First-principles data

* ordered Ge0.5Si0.5O2 (space group #20): WC (remark: doubtful: it includes the strain energy of another functional's geometry) E_form -2.17 eV per atom
* Cs2MnPtI6 (space group #164): PBE total magnetic moment per atom 0.31 μ_B/atom
* TiO2 (space group #152): PBEsol bulk modulus K 35 GPa; vs measured: TiO2 (phase not stated): bulk modulus 215 GPa
* RuNiAl2 (space group #4): PBE E_form -0.53 eV per atom